First-principles data

Compound; Symmetry; System; Functional; Remark; Result
silicon-I; -; (001) face, H-terminated 4.1 Å slab; PBEsol; -; E_vac − E_CBM 3.51 eV
rock-salt yttrium monosulfide; -; neutral interstitial N atom, Y-rich limit, 32-atom supercell; PBE; doubtful; formation energy E_f -0.39 eV
V2O5 (vanadium(V) oxide); -; thin (010)-oriented layer, t ≈ 12 Å, outermost O atoms replaced with S; HSE06; -; calculated bandgap energy 2.05 eV
pseudobrookite-type trititanium pentoxide; -; (001) face, 14.9 Å slab; r2SCAN; doubtful; workfunction 3.08 eV
B4 magnesium oxide; -; neutral Mg vacancy defect, cell size N_atoms = 48; PBEsol; -; "M_tot per cell 2 μB; maximum site-projected spin moment 0.344 μB"
Ba2Ca5; C2/m; (100) surface, 19.7 Å film; LDA; doubtful: it includes the strain energy of another functional's geometry; surface energy 0.70 J/m²
cubic In2Pt; Fm-3m, No. 225; (111) face, 7.3 Å slab; PBEsol; -; workfunction 4.13 eV
monoclinic AuCo3Sn4; P2/m, No. 10; -; PBE; -; average volume per atom 19.0 Å³/atom
A15 IrNb3; -; Zr-for-Nb substitution, 1 out of 24; PBEsol; -; "a-axis lattice constant 5.119 Å; avg. dopant–NN distance (14 neighbors) 2.995 Å; change in cell volume per atom 0.555 %"
FeCu3; P4/mmm; (110) surface, 7.2 Å film; PBE; -; surface energy 1.67 J/m²
trigonal ordered ZnS0.5Se0.5; P3m1, No. 156; neutral Zn vacancy defect (next to 1 S and 3 Se), (0001) biaxial strain ε = -3%, 36-atom cell, relative to the pure elements; PBE; -; formation energy E_f 2.64 eV
monoclinic Al2As5In4P; Cm, No. 8; -; SevenNet-l3i5 (machine-learned potential); -; "G_VRH 25.75 GPa; E_Hill 67.01 GPa; highest Γ-point phonon frequency of the simulation cell 372.2 1/cm; ν (Hill average) 0.301; Vickers hardness predicted by an empirical model 3.888 GPa; speed of sound (longitudinal, polycrystalline) 4.386 km/s"